Computed values

Task: estimate the GGA-PBEsol result for the band of the C-C stretch of CH2 bonded to C and Si (mixed with the C-C stretch of CH3 bonded to C; one mode per cell) at the reacting site after the step O-H* + Si(nPr)(OMe)3 → O-Si(nPr)(OMe)2* + MeOH on α-cristobalite SiO2(101) with 4.9 single silanols per nm² (1.6 nm² cell) (remark: the product may have lower forms).
Answer: ⟨d⟩ of the stretching bonds 1.533 Å